Relaxed structures from a DFT study of Ca on Al's site next to Hf on Al's site in AlN (P63mc)

They can include metastable forms, forms that only their symmetry keeps from distorting, and reference structures, such as a clean host or a free molecule. Many lattices were held, and may come from another functional. Learned potentials proposed many of the starting structures, and made any amorphous part.

A supercell with the defect (78 Al, 1 Ca, 1 Hf and 80 N atoms, charge +1, net moment 1 μB), relaxed in HSE06:
160
Lattice="-12.4285 0 0 6.2142 -5.3817 9.9579 -1.5536 13.4542 0" pbc="T T T"
Al -6.198 1.8 0.009
Al -12.464 1.865 -0.001
Al -9.293 1.862 0.011
Al -7.755 4.496 0.007
Al -4.66 4.486 0.018
Al -9.31 7.155 0.005
Al -6.21 7.171 0.019
Al -3.128 7.159 0.019
Al -10.847 9.803 0.027
Al -7.771 9.851 0.01
Al -6.213 12.563 0.017
Al -3.176 12.555 0
Al -9.257 12.567 0.06
N -7.745 -0.883 1.938
N -4.66 -0.893 1.907
N -1.557 -0.899 1.893
N -9.319 1.797 1.901
N -6.212 1.789 1.896
N -3.107 1.785 1.889
N 0 1.798 1.894
N -10.875 4.481 1.894
N -7.768 4.483 1.901
N -4.66 4.489 1.926
N -1.552 4.477 1.888
N -9.315 7.168 1.903
N -6.207 7.173 1.929
N -3.116 7.171 1.938
N 0.006 7.175 1.888
N -10.87 9.844 1.924
N -7.77 9.87 1.907
N -4.669 9.875 1.895
N -1.548 9.872 1.887
N -10.886 -0.885 1.979
Al -10.876 0.938 2.53
Al -7.762 0.908 2.512
Al -4.66 0.901 2.498
Al -1.554 0.898 2.488
Al -9.322 3.596 2.495
Al -6.222 3.58 2.483
Al -3.097 3.577 2.477
Al 0 3.594 2.491
Al -10.871 6.275 2.479
Al -7.768 6.273 2.497
Al -4.67 6.273 2.537
Al -1.535 6.266 2.456
Al -9.315 8.958 2.5
Al -6.216 8.975 2.495
Al -3.111 8.99 2.459
Al 0 8.962 2.49
Al -10.847 11.643 2.499
Al -1.583 11.649 2.523
Al -7.756 11.662 2.512
Al -4.666 11.666 2.495
N -1.519 6.262 4.347
N -3.096 9.013 4.348
N -9.319 -1.796 4.393
N -6.214 -1.781 4.397
N -3.105 -1.781 4.39
N 0.001 -1.786 4.4
N -7.777 0.901 4.398
N -4.662 0.902 4.394
N -1.544 0.891 4.382
N 1.554 0.909 4.407
N -9.329 3.586 4.389
N -6.238 3.567 4.363
N -3.082 3.566 4.36
N 0.002 3.584 4.391
N -7.776 6.271 4.393
N 1.555 6.271 4.375
N -9.32 8.969 4.394
N -6.216 8.99 4.394
N -0.002 8.969 4.389
N -4.651 6.282 4.505
Al -3.035 7.218 4.823
Al -7.773 -0.89 4.985
Al -4.661 -0.89 4.983
Al -1.551 -0.892 4.987
Al 1.561 -0.89 4.977
Al -9.322 1.8 4.993
Al -6.222 1.784 4.992
Al -3.098 1.779 4.98
Al -0.004 1.794 4.988
Al -4.661 4.39 4.956
Al -7.771 4.47 4.97
Al -1.554 4.476 4.964
Al 1.551 4.482 4.977
Al -9.335 7.175 4.967
Al -6.27 7.209 5.009
Al 0.017 7.173 4.955
Al -7.781 9.886 4.976
Al -4.655 9.881 4.959
Al -1.54 9.882 4.973
Al 1.555 9.867 4.979
N -2.711 7.406 6.73
N -4.66 4.177 6.788
N -3.093 -3.579 6.864
N 3.105 -3.581 6.879
N -6.257 -3.526 6.866
N 0.041 -3.545 6.873
N -7.792 -0.89 6.881
N -4.661 -0.902 6.879
N -1.538 -0.91 6.883
N 1.562 -0.884 6.878
N -6.247 1.734 6.888
N -3.073 1.723 6.875
N 0 1.788 6.885
N 3.095 1.794 6.887
N -7.777 4.462 6.87
N -1.568 4.482 6.878
N 1.542 4.479 6.883
N -9.379 7.184 6.86
N 0.035 7.187 6.856
N -6.42 7.301 6.898
Ca -4.512 6.275 7.265
Al -7.852 6.263 7.407
Al -6.261 9.063 7.413
Al -6.235 -1.755 7.463
Al -3.106 -1.771 7.465
Al 0.024 -1.762 7.477
Al 3.102 -1.792 7.47
Al -7.795 0.886 7.48
Al -4.661 0.892 7.462
Al -1.534 0.873 7.481
Al 1.553 0.9 7.477
Al -6.227 3.525 7.456
Al -3.1 3.498 7.463
Al -0.003 3.57 7.473
Al 3.095 3.576 7.471
Al -1.42 6.24 7.498
Al 1.554 6.267 7.467
Al 0.017 8.977 7.465
Al 3.103 8.976 7.452
Al -3.064 9.107 7.494
N -4.658 -4.313 9.322
N 4.518 6.195 9.317
N -1.554 -4.48 9.372
N 1.553 -4.49 9.363
N 4.668 -4.488 9.363
N -6.229 -1.75 9.362
N -3.092 -1.757 9.363
N 0.007 -1.794 9.378
N 3.1 -1.794 9.374
N -4.658 0.904 9.365
N -1.537 0.894 9.38
N 1.546 0.888 9.381
N 4.643 0.906 9.385
N -6.218 3.588 9.368
N -3.088 3.556 9.368
N -0.008 3.579 9.373
N 3.076 3.558 9.378
N -1.534 6.272 9.37
N 1.518 6.271 9.363
N -4.549 6.226 9.525
Al -6.215 1.788 9.949
Al 4.628 4.424 9.949
Hf -6.237 7.189 9.888
Al 3.105 -3.588 9.952
Al -4.662 -0.883 9.953
Al 4.647 -0.884 9.954
Al 1.535 4.479 9.956
